First-principles data

GaCl₃/W(110), clean surface, molecularly adsorbed at 0.88 per nm² / r2SCAN+rVV10 (remark: this method missed its lab check; counts from the monomer, though the vapour can be largely dimers; at best metastable, as a reacted form is lower in r2SCAN+rVV10) / adsorption energy (negative if bound): -2.99 eV
monoclinic ZrO₂, complex of an O monovacancy and an O monovacancy, charge +1, spin 1/2, on the O site with 4 Zr at a mean 2.21 Å and the O site with 3 Zr at a mean 2.09 Å, about C1 symmetry, nucleus: Zr with 6 O at 2.05 to 2.18 Å, 4.14 Å from the atom with the most spin / DD-PBE0 on HSE06 geometries (remark: not checked against measurements) / ⁹¹Zr nuclear quadrupole coupling constant (NQCC): -63.9 MHz